Calculated properties

Task: estimate the r2SCAN result for LiAlSiO4 [I212121].
Answer: self-trapping energy for holes 0.79 eV and depth of the in-gap state of the self-trapped hole 2.20 eV

Q: What does r2SCAN give for NbAlBa2O6 [Fm-3m]?
A: The self-trapping energy for holes is 0.30 eV and the depth of the in-gap state of the self-trapped hole is 1.19 eV.

Task: estimate the r2SCAN+rVV10 result for TiSr2GeO6 [Fm-3m].
Answer: self-trapping energy for holes 0.18 eV and depth of the in-gap state of the self-trapped hole 1.19 eV

Task: estimate the r2SCAN result for Li2(OH)I [Pnma].
Answer: self-trapping energy for holes 0.71 eV and depth of the in-gap state of the self-trapped hole 2.16 eV